DFT results

LDA gives orthorhombic Sn3SiC (Ima2) (at 1 gigapascals) (remark: doubtful) an average DOS within approximately ±0.2 eV of the Fermi level of 0.297 states/eV per atom.
PBEsol predicts that monoclinic Sn4AgAuCuCo (Cm) has an average DOS within approximately ±0.2 eV of the Fermi level of 0.534 states/eV per atom, a spin polarisation of the electronic states near the Fermi level of -7.53 % and a largest atomic spin magnetic moment of 0.177 μB.
LDA predicts that cubic HgS (Pm-3m) has an average DOS within approximately ±0.2 eV of the Fermi level of 0.969 states/eV per atom and an average band velocity magnitude at EF of 4.524 10⁵ m/s.
r²SCAN gives trigonal Ni2TiLaGe2 (P-3m1) (biaxial ε∥ = +2%, (0001) plane) an average DOS within approximately ±0.2 eV of the Fermi level of 0.637 states/eV per atom, an energy relative to the unstrained structure of 11.51 meV atom⁻¹ and an average in-plane stress (σxx + σyy)/2 (tensile > 0) of 5.213 GPa.
r²SCAN predicts that VGe2 (P6222) has an average DOS within approximately ±0.2 eV of the Fermi level of 0.595 states/eV per atom.
HSE06 predicts that tetragonal Ag3Zr (P4/nmm) has an average DOS within approximately ±0.2 eV of the Fermi level of 0.351 states/eV per atom.
PBEsol gives tetragonal Ag2BaAs2 (I4/mmm) (+1.6% uniaxial strain parallel to [001]) an average DOS within approximately ±0.2 eV of the Fermi level of 0.406 states/eV per atom, an energy relative to the unstrained structure of 0.780 meV atom⁻¹ and a uniaxial tensile stress (negative in compression) of 0.747 GPa.
PBEsol gives orthorhombic ZnCa (Cmcm) (+3.6% shear, axes [100] and [010]) an average DOS within approximately ±0.2 eV of the Fermi level of 0.813 states/eV per atom, an energy relative to the unstrained structure of 1.836 meV atom⁻¹ and a shearing stress of 0.652 GPa.
r²SCAN+rVV10 predicts that tetragonal ordered Sn0.75Ge0.25 (I-42d) (lattice parameters set to InSn3 values) has an average DOS within approximately ±0.2 eV of the Fermi level of 0.497 states/eV per atom.
r²SCAN+rVV10 gives cubic InCu4Ca (F-43m) an average DOS within approximately ±0.2 eV of the Fermi level of 0.435 states/eV per atom.
r²SCAN predicts that tetragonal In5Pd (P4/mmm) (+1.5% uniaxial strain parallel to [110]) has an average DOS within approximately ±0.2 eV of the Fermi level of 0.361 states/eV per atom, an energy relative to the unstrained structure of 0.856 meV atom⁻¹ and a uniaxial tensile stress (negative in compression) of 0.668 GPa.
TPSS gives hexagonal close-packed Mg (biaxial ε∥ = +3%, (0001) plane) an average DOS within approximately ±0.2 eV of the Fermi level of 0.402 states/eV per atom and an average band velocity magnitude at EF of 9.942 10⁵ m/s.